Computed values

Within r2SCAN, SnSi₂ [#156] is found to have a lattice constant a of 4.097 Å, a lattice constant c of 20.36 Å, a density of 3.923 g/cm³ and a mean distance to the nearest neighbour of 2.452 Å. Within PBEsol, In₃N₂P [#156] is found to have a density of states within about 0.2 eV of the Fermi level of 0.124 states/eV per atom, a Drude plasma energy (in the basal plane) of 2.016 eV, a resistivity times mean free path, ρλ (mean over directions) of 66.67 10⁻¹⁶ Ω m² and a resistivity times mean free path, ρλ (in the basal plane) of 54.17 10⁻¹⁶ Ω m².